First-principles data

Crystal; Space group; Theory; Result
orthorhombic InS (indium monosulfide); Pnma; r2SCAN+rVV10; "pressure derivative of the average refractive index (dn/dP) 39.59 10⁻³ per GPa; maximum stress-optic coefficient 24.81 per TPa; highest AO figure of merit for longitudinal acoustic waves 94.20 10⁻¹⁵ s³/kg; maximum Brillouin figure of merit n⁷p²/(ρv) 1907.9 10⁻⁹ m² s/kg"
Tl3LaS3; R-3; r2SCAN+rVV10; "pressure derivative of the average refractive index (dn/dP) 72.57 10⁻³ per GPa; maximum stress-optic coefficient 55.58 per TPa; highest AO figure of merit for longitudinal acoustic waves 312.50 10⁻¹⁵ s³/kg; maximum Brillouin figure of merit n⁷p²/(ρv) 4914 10⁻⁹ m² s/kg"
tetragonal ordered Cs0.5K0.5I; P4/mmm; r2SCAN+rVV10; "pressure derivative of the average refractive index (dn/dP) 39.50 10⁻³ per GPa; maximum stress-optic coefficient 33.1 per TPa; highest AO figure of merit for longitudinal acoustic waves 36.80 10⁻¹⁵ s³/kg; maximum Brillouin figure of merit n⁷p²/(ρv) 295.1 10⁻⁹ m² s/kg"
tetragonal SiS2 (silicon disulfide); I4_1/acd; r2SCAN+rVV10; "pressure derivative of the average refractive index (dn/dP) 57.22 10⁻³ per GPa; maximum stress-optic coefficient 24.22 per TPa; highest AO figure of merit for longitudinal acoustic waves 45.85 10⁻¹⁵ s³/kg; maximum Brillouin figure of merit n⁷p²/(ρv) 1380 10⁻⁹ m² s/kg"
zinc aluminate spinel; Fd-3m; DFT-r2SCAN; "pressure derivative of the average refractive index (dn/dP) -1.26 10⁻³ per GPa; maximum stress-optic coefficient 2.76 per TPa; highest AO figure of merit for longitudinal acoustic waves 0.46 10⁻¹⁵ s³/kg; maximum Brillouin figure of merit n⁷p²/(ρv) 3.8 10⁻⁹ m² s/kg"
Nd3Ga5O12; Ia-3d; DFT-r2SCAN; "pressure derivative of the average refractive index (dn/dP) -0.86 10⁻³ per GPa; maximum stress-optic coefficient 3.24 per TPa; highest AO figure of merit for longitudinal acoustic waves 0.53 10⁻¹⁵ s³/kg; maximum Brillouin figure of merit n⁷p²/(ρv) 1.7 10⁻⁹ m² s/kg"
Li6MoO6; R-3; DFT-r2SCAN; "pressure derivative of the average refractive index (dn/dP) 6.18 10⁻³ per GPa; maximum stress-optic coefficient 4.28 per TPa; highest AO figure of merit for longitudinal acoustic waves 2.05 10⁻¹⁵ s³/kg; maximum Brillouin figure of merit n⁷p²/(ρv) 152.4 10⁻⁹ m² s/kg"
CsInO2; Pbca; r2SCAN+rVV10; "pressure derivative of the average refractive index (dn/dP) 5.66 10⁻³ per GPa; maximum stress-optic coefficient 22.4 per TPa; highest AO figure of merit for longitudinal acoustic waves 3.22 10⁻¹⁵ s³/kg; maximum Brillouin figure of merit n⁷p²/(ρv) 67.1 10⁻⁹ m² s/kg"
monoclinic thallium mercury chloride TlHg2Cl5; P2_1/m; r2SCAN+rVV10; "pressure derivative of the average refractive index (dn/dP) 62.76 10⁻³ per GPa; maximum stress-optic coefficient 51 per TPa; highest AO figure of merit for longitudinal acoustic waves 207.08 10⁻¹⁵ s³/kg; maximum Brillouin figure of merit n⁷p²/(ρv) 1184.3 10⁻⁹ m² s/kg"
NbSbO4; Pna21; DFT-r2SCAN; "pressure derivative of the average refractive index (dn/dP) 18.24 10⁻³ per GPa; maximum stress-optic coefficient 26.16 per TPa; highest AO figure of merit for longitudinal acoustic waves 50.93 10⁻¹⁵ s³/kg; maximum Brillouin figure of merit n⁷p²/(ρv) 2112.8 10⁻⁹ m² s/kg"
CaSc2O4; Fd-3m; DFT-r2SCAN; "pressure derivative of the average refractive index (dn/dP) 0.63 10⁻³ per GPa; maximum stress-optic coefficient 2.84 per TPa; highest AO figure of merit for longitudinal acoustic waves 0.18 10⁻¹⁵ s³/kg; maximum Brillouin figure of merit n⁷p²/(ρv) 23.6 10⁻⁹ m² s/kg"
orthorhombic barium lanthanum oxide BaLa2O4; Pnma; DFT-r2SCAN; "pressure derivative of the average refractive index (dn/dP) 5.48 10⁻³ per GPa; maximum stress-optic coefficient 2.09 per TPa; highest AO figure of merit for longitudinal acoustic waves 3.40 10⁻¹⁵ s³/kg; maximum Brillouin figure of merit n⁷p²/(ρv) 69.4 10⁻⁹ m² s/kg"
tetragonal magnesium phosphide MgP2; P4_12_12; r2SCAN+rVV10; "pressure derivative of the average refractive index (dn/dP) 7.86 10⁻³ per GPa; maximum stress-optic coefficient 27.36 per TPa; highest AO figure of merit for longitudinal acoustic waves 6.30 10⁻¹⁵ s³/kg; maximum Brillouin figure of merit n⁷p²/(ρv) 655 10⁻⁹ m² s/kg"
orthorhombic AlAgTeSe; I2_12_12_1; r2SCAN+rVV10; "pressure derivative of the average refractive index (dn/dP) 5.57 10⁻³ per GPa; maximum stress-optic coefficient 54.9 per TPa; highest AO figure of merit for longitudinal acoustic waves 9.50 10⁻¹⁵ s³/kg; maximum Brillouin figure of merit n⁷p²/(ρv) 421.5 10⁻⁹ m² s/kg"
triclinic Nb4InTl3O8F8; P1; r2SCAN+rVV10; "pressure derivative of the average refractive index (dn/dP) 22.03 10⁻³ per GPa; maximum stress-optic coefficient 119.9 per TPa; highest AO figure of merit for longitudinal acoustic waves 117.44 10⁻¹⁵ s³/kg; maximum Brillouin figure of merit n⁷p²/(ρv) 1234.7 10⁻⁹ m² s/kg"
orthorhombic thallium titanium oxide Tl2TiO3; Pnma; r2SCAN+rVV10; "pressure derivative of the average refractive index (dn/dP) 43.63 10⁻³ per GPa; maximum stress-optic coefficient 25.97 per TPa; highest AO figure of merit for longitudinal acoustic waves 112.49 10⁻¹⁵ s³/kg; maximum Brillouin figure of merit n⁷p²/(ρv) 1867 10⁻⁹ m² s/kg"
triclinic Ba(IO3)2·H2O; P-1; r2SCAN+rVV10; "pressure derivative of the average refractive index (dn/dP) 21.91 10⁻³ per GPa; maximum stress-optic coefficient 31.9 per TPa; highest AO figure of merit for longitudinal acoustic waves 29.28 10⁻¹⁵ s³/kg; maximum Brillouin figure of merit n⁷p²/(ρv) 400.1 10⁻⁹ m² s/kg"
tetragonal ordered Mg0.5Cd0.375Zn0.125Te; P-4; r2SCAN+rVV10; "pressure derivative of the average refractive index (dn/dP) -0.28 10⁻³ per GPa; maximum stress-optic coefficient 37.29 per TPa; highest AO figure of merit for longitudinal acoustic waves 5.21 10⁻¹⁵ s³/kg; maximum Brillouin figure of merit n⁷p²/(ρv) 33.3 10⁻⁹ m² s/kg"
rhombohedral AlScMg12Li2O16; R-3m; r2SCAN+rVV10; "pressure derivative of the average refractive index (dn/dP) -0.93 10⁻³ per GPa; maximum stress-optic coefficient 2.42 per TPa; highest AO figure of merit for longitudinal acoustic waves 0.26 10⁻¹⁵ s³/kg; maximum Brillouin figure of merit n⁷p²/(ρv) 0 10⁻⁹ m² s/kg"
CaFe2O4-type strontium scandate; -; DFT-r2SCAN; "pressure derivative of the average refractive index (dn/dP) 0.93 10⁻³ per GPa; maximum stress-optic coefficient 1.18 per TPa; highest AO figure of merit for longitudinal acoustic waves 0.11 10⁻¹⁵ s³/kg; maximum Brillouin figure of merit n⁷p²/(ρv) 13.0 10⁻⁹ m² s/kg"
K2NaTeSe2Cl; Amm2; r2SCAN+rVV10; "pressure derivative of the average refractive index (dn/dP) 67.91 10⁻³ per GPa; maximum stress-optic coefficient 89.9 per TPa; highest AO figure of merit for longitudinal acoustic waves 275.80 10⁻¹⁵ s³/kg; maximum Brillouin figure of merit n⁷p²/(ρv) 5264.2 10⁻⁹ m² s/kg"
rhombohedral Zn2GeO4 (zinc germanate); R-3; DFT-r2SCAN; "pressure derivative of the average refractive index (dn/dP) -0.83 10⁻³ per GPa; maximum stress-optic coefficient 10.1 per TPa; highest AO figure of merit for longitudinal acoustic waves 0.81 10⁻¹⁵ s³/kg; maximum Brillouin figure of merit n⁷p²/(ρv) 3.3 10⁻⁹ m² s/kg"
NaCuAl2Te4; I-4; r2SCAN+rVV10; "pressure derivative of the average refractive index (dn/dP) 1.00 10⁻³ per GPa; maximum stress-optic coefficient 62.9 per TPa; highest AO figure of merit for longitudinal acoustic waves 11.44 10⁻¹⁵ s³/kg; maximum Brillouin figure of merit n⁷p²/(ρv) 113.4 10⁻⁹ m² s/kg"
K2AsP; P212121; r2SCAN+rVV10; "pressure derivative of the average refractive index (dn/dP) 0.91 10⁻³ per GPa; maximum stress-optic coefficient 88.23 per TPa; highest AO figure of merit for longitudinal acoustic waves 163.70 10⁻¹⁵ s³/kg; maximum Brillouin figure of merit n⁷p²/(ρv) 622 10⁻⁹ m² s/kg"
monoclinic ZnHgCuAgI6; C2; r2SCAN+rVV10; "pressure derivative of the average refractive index (dn/dP) 52.79 10⁻³ per GPa; maximum stress-optic coefficient 91.6 per TPa; highest AO figure of merit for longitudinal acoustic waves 156.70 10⁻¹⁵ s³/kg; maximum Brillouin figure of merit n⁷p²/(ρv) 1608 10⁻⁹ m² s/kg"
orthorhombic Cs2NO3Cl; Pnma; r2SCAN+rVV10; "pressure derivative of the average refractive index (dn/dP) 29.78 10⁻³ per GPa; maximum stress-optic coefficient 11.1 per TPa; highest AO figure of merit for longitudinal acoustic waves 32.02 10⁻¹⁵ s³/kg; maximum Brillouin figure of merit n⁷p²/(ρv) 265.8 10⁻⁹ m² s/kg"
monoclinic Zn(IO3)2 (zinc iodate); P2_1/c; r2SCAN+rVV10; "pressure derivative of the average refractive index (dn/dP) 87.30 10⁻³ per GPa; maximum stress-optic coefficient 68.72 per TPa; highest AO figure of merit for longitudinal acoustic waves 257.00 10⁻¹⁵ s³/kg; maximum Brillouin figure of merit n⁷p²/(ρv) 1706.1 10⁻⁹ m² s/kg"
orthorhombic thallium strontium titanium sulfide Tl2SrTiS4; P2_12_12; r2SCAN+rVV10; "pressure derivative of the average refractive index (dn/dP) 42.25 10⁻³ per GPa; highest AO figure of merit for longitudinal acoustic waves 94.35 10⁻¹⁵ s³/kg; maximum Brillouin figure of merit n⁷p²/(ρv) 1950 10⁻⁹ m² s/kg"
tetragonal LaOI (lanthanum oxyiodide); P4/nmm; r2SCAN+rVV10; "pressure derivative of the average refractive index (dn/dP) 47.87 10⁻³ per GPa; maximum stress-optic coefficient 30.74 per TPa; highest AO figure of merit for longitudinal acoustic waves 230.70 10⁻¹⁵ s³/kg; maximum Brillouin figure of merit n⁷p²/(ρv) 655 10⁻⁹ m² s/kg"
SnNb2O6; C2/c; r2SCAN+rVV10; "pressure derivative of the average refractive index (dn/dP) 9.43 10⁻³ per GPa; maximum stress-optic coefficient 13.57 per TPa; highest AO figure of merit for longitudinal acoustic waves 9.39 10⁻¹⁵ s³/kg; maximum Brillouin figure of merit n⁷p²/(ρv) 778 10⁻⁹ m² s/kg"
NaCl-type potassium iodide; -; r2SCAN+rVV10; "pressure derivative of the average refractive index (dn/dP) 31.30 10⁻³ per GPa; maximum stress-optic coefficient 8.40 per TPa; highest AO figure of merit for longitudinal acoustic waves 18.36 10⁻¹⁵ s³/kg; maximum Brillouin figure of merit n⁷p²/(ρv) 185.2 10⁻⁹ m² s/kg"
monoclinic NaGeNbO5; Cc; r2SCAN+rVV10; "pressure derivative of the average refractive index (dn/dP) 6.65 10⁻³ per GPa; maximum stress-optic coefficient 13.54 per TPa; highest AO figure of merit for longitudinal acoustic waves 26.38 10⁻¹⁵ s³/kg; maximum Brillouin figure of merit n⁷p²/(ρv) 697 10⁻⁹ m² s/kg"